EAM (force field) gives the (100) surface plane of Co-Pt compound Co4Pt3 (I4/mmm) (film 4.0 angstroms in thickness) a surface energy of 2.69 J/m².
GGA-PBEsol gives Cs2PbBr4 (C2/m) a minimum optical phonon frequency ω_min at the Γ point (imaginary modes negative) of 36.64 1/cm.
r²SCAN gives a sheet of gold cobalt fluoride AuCoF6 (P-1) (1-layer-thick film) a magnetic moment per atom of 0.50 μB per atom.
GGA-PBEsol gives Zn substituting for Pd (site 4 of 4) in RhPt4Pd7 (P-3m1) (14.3% Zn) a density of states N(E) averaged over approximately E_F ± 0.4 eV of 1.371 states/eV per atom.
r²SCAN predicts that the La-Pd-Zn-Al compound La3Pd6Zn2Al (P-3m1) has an E_form of -0.72 eV per atom.
HSE predicts that the V_{Rh}^0 defect (site 2 of 3) in Rh-Ni-Al compound Rh3NiAl6 (P3m1) (30-atom cell, μ_i = μ_i(pure element)) (remark: doubtful: it includes the strain energy of another functional's geometry) has a formation energy of 2.56 eV.
TM predicts that the (010) surface plane of zirconium niobium nickel phosphide ZrNbNiP (P21/m) (film 5.3 angstroms in thickness) has a calculated band gap of 0.00 eV.
r²SCAN predicts that the Ti-Ru-Ni-Al compound Ti2RuNi2Al5 (P4/mmm) has a density of states N(E) averaged over approximately E_F ± 0.2 eV of 0.546 states/eV per atom.